Computed values

r2SCAN+U run on Cu2Mn3O8 (C2/m) finished: shear modulus = 75 GPa, Young's modulus = 194 GPa
DFT (r2SCAN) run on hexagonal Ga₃Pt₉B₄ (P6̄2c) finished: shear modulus = 60 GPa, Young's modulus = 164 GPa
DFT (r2SCAN) run on CuTiTe2 (P21/m) finished: shear modulus = 34 GPa, Young's modulus = 84 GPa
r2SCAN+rVV10 run on calcite-type gallium borate finished: shear modulus = 120 GPa, Young's modulus = 304 GPa
r2SCAN+rVV10 run on hexagonal AlV₂N (P6₃/mmc) finished: shear modulus = 135 GPa, Young's modulus = 321 GPa
r2SCAN+rVV10 run on hexagonal Al₃PdSc₃Ge₂ (P6̄2m) finished: shear modulus = 72 GPa, Young's modulus = 178 GPa
DFT-PBEsol run on V3SiN (Cmcm) finished: shear modulus = 115 GPa, Young's modulus = 296 GPa
DFT (r2SCAN) run on CoP3 (Im-3) finished: shear modulus = 131 GPa, Young's modulus = 307 GPa
DFT (r2SCAN) run on tetragonal FeNb₄P (I422) finished: shear modulus = 110 GPa, Young's modulus = 278 GPa
DFT (r2SCAN) run on triclinic AlGe (P1̄) finished: shear modulus = 44 GPa, Young's modulus = 107 GPa
r2SCAN+rVV10 run on monoclinic Mg₃TeSe₂ (Cc) finished: shear modulus = 16 GPa, Young's modulus = 42 GPa
r2SCAN+rVV10 run on orthorhombic Bi₂SnPt₃ (Cmcm) finished: shear modulus = 35 GPa, Young's modulus = 97 GPa
DFT (r2SCAN) run on tetragonal RuMg₃Sc₂ (P4/mmm) finished: shear modulus = 37 GPa, Young's modulus = 92 GPa
DFT (r2SCAN) run on orthorhombic Cu₅Ni₂La₅ (Cmcm) finished: shear modulus = 13 GPa, Young's modulus = 36 GPa
DFT (r2SCAN) run on monoclinic Zr₅HfN₅ (C2/m) finished: shear modulus = 124 GPa, Young's modulus = 316 GPa
r2SCAN+U+rVV10 run on monoclinic FeMg₃O₄ (C2/m) finished: shear modulus = 77 GPa, Young's modulus = 199 GPa